DFT results

| compound | symmetry | theory | result |
|---|---|---|---|
| MoPd12 | Im-3 | LDA | DOS within ~0.4 eV of E_F 1.216 states/eV per atom |
| Fe7Ni | I4/mmm | PBEsol | lattice parameter along the a axis 3.950 Å; cell length c 11.27 Å |